First-principles data

Compound	System	Method	Indium–nitrogen separation along the bond to the leaving group [angstrom]	Absolute value of the imaginary frequency [cm^-1]
InF2(H2O)-NHIn(OH)2(H2O) cluster model of InN at the second transition state of In–N cleavage by F⁻(aq)	3 further explicit waters, etchant at 1 mol/L, a path on which the metal first binds the new group; at this point: In-N breaks	B3LYP-D4/C-PCM	3.082	106